trigonal TiNbSiC (P-3m1, no. 164)
functional: PET-OMat-S (machine-learned potential)
volume: 13.6 Å³ per atom